PtAsBr in P3m1, 2D sheet, 2-layer slab
functional: DFT-PBE
remark: doubtful
ionisation energy: 5.50 eV

AlGa2Sb3 in P3m1
functional: DFT-r2SCAN
formation energy from the elements: -0.24 eV per atom

NbTaHfC3(010) surface in Imm2, 9.0 Å thick
functional: WC
D(E) averaged from about 0.2 eV below to about 0.2 eV above E_F: 0.237 states/eV per atom

Mo2Nb2Ta2C3(001) surface in C2/m, 7.0 Å thick
functional: DFT-PBEsol
surface energy σ: 2.56 J/m^2

B2 RuTi in Pm-3m, neutral missing Ru atom, 32-atom simulation cell
functional: DFT-r2SCAN
D(E) averaged from about 0.4 eV below to about 0.4 eV above E_F: 0.327 states/eV per atom

Ga2TeSe in P3m1, 2D sheet, 2-layer slab
functional: PBE+D3(BJ)
⟨d_NN⟩: 2.518 angstrom
geometric thickness (center to center of the outermost atoms): 12.87 angstrom
mean layer spacing: 7.843 angstrom

Bi2Fe2Rb(101) surface in I4/mmm, 7.0 Å thick
functional: DFT-PBE
WF: 2.74 eV

rhombohedral indium sesquioxide(0001) surface, 9.7 Å thick
functional: MACE-MPA-0+D3(BJ) (machine-learned potential)
surface energy σ: 1.45 J/m^2

paratellurite (tellurium dioxide), (001) facet, 7.4 Å thick
functional: PBE+D3(BJ)
EA: 3.59 eV

Cd2BeMg2Te5 in Cm, As atom occupying a Te lattice site (site 3 of 5), site fraction 1/15
functional: DFT-r2SCAN
substitution energy: 1.81 eV

BiSbS3, 2D sheet
functional: DFT-r2SCAN
EA: 5.04 eV

Ga2FeTe4 in P-42m, neutral Fe self-interstitial, 28-atom simulation cell
functional: DFT-PBEsol
remark: not the ground state
largest host-atom relaxation distance: 0.101 angstrom

Janus SnSSe, 2D sheet, layer count 1
functional: rev-vdW-DF2
electron effective mass m*: 0.35 m₀

HgCdSTe(11-20) surface in R3m, 6.5 Å thick
functional: DFT-HSE06
calculated band gap E_g: 1.79 eV

TaTiSi4 in F222
functional: DFT-PBEsol
cell volume per atom: 14.1 Å³/atom

NbSSe in R3m, 2D sheet, layer count 1
functional: PBE+D3(BJ)
energy of cleavage: 0.59 J/m^2

Hf5CN4 in R-3m
functional: DFT-PBEsol
D(E) averaged from about 0.4 eV below to about 0.4 eV above E_F: 0.261 states/eV per atom

ZnPbNP in P3m1, (11-20) surface, 3.8 Å film
functional: PBE+D3(BJ)
ionisation energy: 5.33 eV

TaHf3S3Se5, 2D sheet
functional: DFT-PBE
remark: doubtful
D(E) averaged from about 0.4 eV below to about 0.4 eV above E_F: 0.251 states/eV per atom

GaInN2(11-20) surface in P3m1, 10.1 Å thick
functional: revPBE+D3(BJ)
remark: doubtful: it includes the strain energy of another functional's geometry
surface energy σ: 1.66 J/m^2

L12 AgAu3(111) surface, 7.0 Å thick
functional: DFT-r2SCAN
⟨d_NN⟩: 2.903 angstrom
geometric slab thickness excluding atomic radii: 4.831 angstrom
shortest nearest-neighbor distance: 2.895 angstrom

MnP-type PtGe in Pnma, (100) surface, 8.7 Å film
functional: rSCAN
remark: doubtful: it includes the strain energy of another functional's geometry
surface energy σ: 1.45 J/m^2

AlB2-type yttrium diboride, neutral missing Y atom, supercell of 24 atoms, under yttrium-rich conditions
functional: DFT-PBEsol
remark: doubtful: it includes the strain energy of another functional's geometry
energy of formation: 5.18 eV

ZnHg2SeTe2 in I-4m2
functional: DFT-PBE
bulk modulus: 40 GPa